Simulation summary

| formula | case | method | remark | common logarithm of the reaction frequency per free site in s⁻¹ at 25 °C, gas supplied at 1 Torr | common logarithm of the reaction frequency per free site in s⁻¹ at 250 °C, gas supplied at 1 Torr | common logarithm of the reaction frequency per free site in s⁻¹ at 600 °C, gas supplied at 1 Torr |
|---|---|---|---|---|---|---|
| Si(111) with a full layer of H, one on each top Si atom | etch step (*Si)GeI3 + H(g) → *Si• + GeHI3(g) (H• breaking the last Ge-Si back bond, from the Ge side), periodic surface cell, 1.15 nm² in area | transition-state theory on rev-vdW-DF2//r2SCAN+rVV10 | r2SCAN+rVV10 missed its lab check on barriers; semilocal DFT tends to lower or remove radicals' barriers | 4.6 | 4.9 | 5.1 |